Compound; Symmetry; System; Method; Result
orthorhombic FeAsS; Fdd2; -; r²SCAN; net spin moment 0.00 μB per atom
topaz (Al2SiO4F2); -; -; DD-r²SCANH; excess of the smallest direct bandgap over the fundamental bandgap at the DD-r2SCANH level 0.00 eV
Rb2Na3(N3)5; P-1; -; r²SCAN; heat of formation -0.13 eV atom⁻¹
LuAlO3; R-3; compare: mixture; GGA-PBEsol; "PBEsol equilibrium volume 11.16 Å³ per atom; E_f (PBEsol) -3.345 eV atom⁻¹"
defect chalcopyrite ZnGa2Te4; -; -; r²SCAN+rVV10; mean atomic volume 30.1 Å³ per atom
orthorhombic NaTlTeSe2; Cmc2_1; -; r²SCAN+rVV10; net spin moment 0.00 μB per atom
orthorhombic Si2O3(OH)2; Ccc2; -; DD-r²SCANH; excess of the smallest direct bandgap over the fundamental bandgap at the DD-r2SCANH level 0.23 eV
tetragonal Cs2GeI2Br4; I4/mmm; -; HSEsol; "calculated direct band gap 0.41 eV; ρ 4.59 g/cm3; ΔE vs. competing phases 17 meV atom⁻¹"
cubic Tl2AgMoF6 (thallium silver molybdenum fluoride); Fm-3m; -; r²SCAN+U; calculated band gap 2.20 eV
monoclinic Mo-Os-Ir compound MoOsIr; P2/m; -; r²SCAN; mean atomic volume 14.5 Å³ per atom
tetragonal ThSbSe; P4/nmm; -; r²SCAN; net spin moment 0.00 μB per atom
CrAsTe3; Pmc21; -; r²SCAN+rVV10; "ρ 6.14 g/cm3; E_coh 3.10 eV atom⁻¹"